The initial uptake of SiHCl3 with no inhibitor on bare Si0.5Ge0.5(100), with buckled dimers (p(2×2)) versus amorphous SiO2 with 4.1 OH per nm² (precursor at 10 Pa) was studied in transition-state theory on HSE06-D3(BJ)//r2SCAN+rVV10 (no better than guessing on published processes) (remark: r2SCAN+rVV10 missed its lab check on sticking probabilities; first steps on ideal surfaces, not a film's selectivity; one patch of a glass that a learned potential made; the slab has a lower form; this approach missed its lab check on selectivity), where its log10 of the uptake rate on bare SiGe over that on SiO2 (400 °C) equals 4.6, its log10 of the uptake rate on bare SiGe over that on SiO2 (500 °C) equals 4.2 and its log10 of the uptake rate on bare SiGe over that on SiO2 (600 °C) equals 3.4.